{"formula": "tetragonal P42/nmc ZrO2 with La substituting 12.5% of the cation sites and charge-compensating vacancies on 3.12% of the O sites", "case": "clamped to the polar phase's (001) plane at 0% biaxial strain, in its own lowest orientation, one quasi-random Zr28La4O62 cell", "xc": "r2SCAN+rVV10", "remark": "the tetragonal cell is distorted, and is tetragonal only on average", "effective coordination number of La": 7.5, "mean bond length of La [Å]": 2.438, "effective coordination number of Zr": 6.6, "mean bond length of Zr [Å]": 2.155, "effective coordination number of O": 3.3, "mean bond length of O [Å]": 2.172}
{"formula": "amorphous TiO2 surface bearing 4.1 OH groups per nm²", "case": "H2O adsorbed on a full inhibitor layer of butylphosphonic acid (bound by BuPO3H2 + OH* → PC4H10O3* + H2O; 3.4 per nm²), 1.46 nm² cell", "xc": "r2SCAN+rVV10", "remark": "one patch of a glass that a learned potential made", "change in the cell's dipole moment on adsorption (positive if its positive end points outward) [e Å]": -0.08, "zero-point correction to the adsorption energy [eV]": 0.09, "harmonic entropy of adsorption (250 °C, 1 bar) [J/(mol K)]": -143}